| compound | space group | method | mean force constant of Zn by PBEsol [N/m] |
|---|---|---|---|
| Zn2Nd | Imma, No. 74 | PBEsol, harmonic | 73 |